Calculated properties

CuAlSTe (I212121) | DFT-PBEsol | volume per atom 22.2 A^3/atom
Ir2PtZn4 (Cmmm) | r²SCAN-L | density of states N(E) averaged over approximately EF ± 0.2 eV 0.399 states/eV per atom
NiAs-type titanium monosulphide | HSEsol | lowest optical-branch frequency at the BZ center (negative for an imaginary mode) 269.8 cm-1
ordered LiMg0.5Cd0.5As (P-4m2) | SCAN | computed band-gap energy 1.22 eV
YInAl2N4 (I-4) | DFT-HSE06 (remark: without LO-TO splitting) | highest Γ-point phonon frequency 693 cm-1
ordered In0.5Al0.25Ga0.25Se (P1) | DFT-r2SCAN | crystallographic density Dx 4.853 g/cm3 | avg. NN distance rNN 2.525 Å | cell length a 6.460 Å | unit-cell parameter b 6.719 Å | unit cell dimension c 6.738 Å | average bond length from Al to its 4 closest atoms 2.398 Å
ReK2RbO4 (I-4) | LC-ωPBE | computed band-gap energy 9.20 eV
zinc-blende CdSe (F-43m), +3% uniaxial strain along [110] | DFT (LDA) | lowest optical-branch frequency at the BZ center (negative for an imaginary mode) 171.5 cm-1
IrLiS2 (P-3m1) | DFT-PBEsol | Debye temperature from elastic constants 335.9 K
CrK2O2 (P-3m1) | MACE-MPA-0 (machine-learned potential) | volume per atom 21.2 A^3/atom
Hf3ON (R3m) | DFT (LDA) | heat of formation -2.04 eV atom⁻¹
KAsS2 (P-3m1) | HISS | electron effective mass 0.23 m₀
InRb2CsBr2Cl2 (P2/m) | DFT (LDA) | electron effective mass 0.68 m₀
Y5Ge (C2/m) | DFT-r2SCAN | heat of formation -0.19 eV atom⁻¹
W2VN3 (R32) | DFT (LDA) | volume per atom 9.4 A^3/atom
PtLaSb (F-43m) | DFT (LDA) | electron effective mass 0.04 m₀